Simulation summary

1. PbBAsO5 (P31): r²SCAN m_n* parallel to the (001) plane 0.87 m₀, electron effective mass along c 0.75 m₀
2. monoclinic CuF6Ta (C2/m): r2SCAN+rVV10 conduction-band effective mass at 2° from [10−1] 2.9 m₀, electron effective mass along [010] 8.1 m₀, conduction-band effective mass at 7° from [101] 12 m₀
3. orthorhombic BiS3Sb (Pnma): r2SCAN+rVV10 electron effective mass along [010] 0.18 m₀, conduction-band effective mass along a 0.50 m₀, electron effective mass along c 2.4 m₀
4. orthorhombic CuSScSe2Sr (Cmcm): r²SCAN conduction-band effective mass along a 0.41 m₀, electron effective mass along [010] 0.89 m₀, electron effective mass along c 1.2 m₀
5. orthorhombic SBr4 (sulfur tetrabromide) (Ama2): r2SCAN+rVV10 electron effective mass along [010] 0.81 m₀, conduction-band effective mass along a 1.5 m₀, electron effective mass along c 3.3 m₀
6. Cs2Ca2InCl7 (I4/mmm): r2SCAN+rVV10 m_n* parallel to the (001) plane 0.94 m₀, electron effective mass along c 3.1 m₀
7. tetragonal Al2BaSe4 (I4/m): r2SCAN+rVV10 m_n* parallel to the (001) plane 0.48 m₀, electron effective mass along c 0.51 m₀
8. Mg3(PO4)2·8H2O (C2/m): r2SCAN+rVV10 electron effective mass along [010] 0.46 m₀, conduction-band effective mass at 13° from [10−1] 0.49 m₀, conduction-band effective mass at 28° from [101] 0.51 m₀
9. monoclinic NaPH2 (sodium dihydrogen phosphide) (C2/c): r²SCAN effective mass of electrons at an angle of 14° to the normal of the (100) plane 0.40 m₀, electron effective mass along [010] 0.51 m₀, electron effective mass m_e* at 14° from c 0.76 m₀
10. tetragonal CdLiPS4 (I-4): r²SCAN m_n* parallel to the (001) plane 2.3 m₀, electron effective mass along c 0.79 m₀
11. rhombohedral At2SiY2 (R-3m): r2SCAN+rVV10 m_n* parallel to the (001) plane 0.25 m₀, electron effective mass along c 5.9 m₀
12. monoclinic LiNiPaSe3 (P21/m): r²SCAN electron effective mass along [010] 7.9 m₀, electron effective mass at 2° from the a axis 24 m₀
13. VSi2O6 (C2/c): r2SCAN+U electron effective mass m_e* at 8° from c 5.0 m₀, electron effective mass along [010] 6.5 m₀, effective mass of electrons at an angle of 8° to the normal of the (100) plane 14 m₀
14. triclinic O8Ti4V (P1): r2SCAN+U conduction-band effective mass at 17° from [011] 1.8 m₀, conduction-band effective mass at 16° from [101] 2.0 m₀, conduction-band effective mass at 2° from [110] 6.4 m₀
15. tetragonal AsMg4RbSb2 (P4/mmm): r2SCAN+rVV10 m_n* parallel to the (001) plane 0.38 m₀, electron effective mass along c 0.22 m₀
16. tetragonal F4RbRh (I4/mcm): r²SCAN m_n* parallel to the (001) plane 2.3 m₀
17. triclinic C8H34Al2N6O16P4 (P-1): r2SCAN+rVV10 electron effective mass m_e* at 21° from c 0.97 m₀, electron effective mass m_e* (18° off the b-axis) 1.1 m₀, effective mass of electrons at an angle of 19° to the normal of the (100) plane 2.5 m₀
18. tetragonal Cu2MgSe4Ti (I-42m): r²SCAN m_n* parallel to the (001) plane 1.4 m₀, electron effective mass along c 0.63 m₀
19. orthorhombic K8PoSb2 (Immm): r2SCAN+rVV10 conduction-band effective mass along a 0.19 m₀, electron effective mass along [010] 0.20 m₀, electron effective mass along c 0.20 m₀
20. monoclinic BiRb2S4Y (P2/m): r2SCAN+rVV10 electron effective mass along [010] 0.23 m₀, effective mass of electrons at an angle of 8° to the normal of the (100) plane 0.57 m₀, electron effective mass m_e* at 8° from c 1.9 m₀
21. trigonal AgTaF6 (silver hexafluorotantalate) (P-31c): r²SCAN m_n* parallel to the (001) plane 4.9 m₀, electron effective mass along c 3.8 m₀
22. triclinic B2FeMnO6 (P-1): r2SCAN+U conduction-band effective mass at 6° from [01−1] 0.73 m₀, conduction-band effective mass at 10° from [111] 0.86 m₀, effective mass of electrons at an angle of 20° to the normal of the (100) plane 6.8 m₀
23. tetragonal HgNaPS4 (I-4): r2SCAN+rVV10 m_n* parallel to the (001) plane 0.48 m₀, electron effective mass along c 0.57 m₀
24. tetragonal Cl2F2SnTl2 (I4/mmm): r2SCAN+rVV10 m_n* parallel to the (001) plane 1.3 m₀, electron effective mass along c 0.39 m₀
25. tetragonal CaMo2O8Pa (I-4): r2SCAN+U m_n* parallel to the (001) plane 7.2 m₀, electron effective mass along c 5.1 m₀
26. FrAtBr2 (R-3m): r2SCAN+rVV10 m_n* parallel to the (001) plane 2.1 m₀, electron effective mass along c 0.31 m₀
27. monoclinic C2H8Li2N8O8 (C2/c): r2SCAN+rVV10 electron effective mass m_e* at 5° from the (001) normal 10 m₀, electron effective mass at 5° from the a axis 22 m₀
28. BaCu2F8 (I422): r²SCAN m_n* parallel to the (001) plane 22 m₀, electron effective mass along c 7.5 m₀
29. trigonal Cl8LiMn2Tl3 (P-3m1): r2SCAN+U+rVV10 m_n* parallel to the (001) plane 1.5 m₀, electron effective mass along c 0.82 m₀
30. Rb3CaF6 (P-1): r²SCAN conduction-band effective mass at 9° from [111] 6.3 m₀, electron effective mass at 8° from the a axis 15 m₀
31. monoclinic Na2HPO4 (disodium phosphate) (P21): r²SCAN electron effective mass along [010] 0.49 m₀, electron effective mass at 3° from the a axis 0.51 m₀, electron effective mass m_e* at 3° from the (001) normal 0.54 m₀
32. triclinic Cl8H2KOs (P-1): r2SCAN+rVV10 conduction-band effective mass at 16° from [1−11] 33 m₀, conduction-band effective mass at 20° from [110] 42 m₀